Calculated properties

| Formula | Space group | Functional | n-type DOS effective mass [m_e] | Conduction-band effective DOS at 300 K [per cm³] | Energy offset of the second conduction band from the first [eV] | Hole mass [m_e] | m*_DOS,h [m_e] | 300 K effective density of valence-band states NV [per cm³] |
|---|---|---|---|---|---|---|---|---|
| Rb2LiPS4 | Fddd | r²SCAN+rVV10 | 4.8 | 2.7e+20 | 0.00 | 1.9 | 3.0 | 1.3e+20 |
| Ba₄N₂HI | R3̄m, no. 166 | r²SCAN+rVV10 | 1.7 | 5.6e+19 | 0.16 | 1.9 | 5.0 | 2.8e+20 |